First-principles data

InAlP₂ (I-42d, #122), vacancy on the In sublattice, in the growth that favours it most by r²SCAN with HSE06 band edges (remark: further charges may be stable) -> formation energy at the VBM for charge state -3 7.53 eV
rhombohedral BiAlO₃, neutral vacancy on the O sublattice, O-rich by r²SCAN -> formation energy E_f 5.18 eV